Calculated properties

MoCl2 adsorbed on Mo/N-terminated β-Mo2N(001)
functional: rev-vdW-DF2
remark: this method missed its lab check
formation energy (reference species: Mo(s), HCl(g), H2(g)): -2.62 eV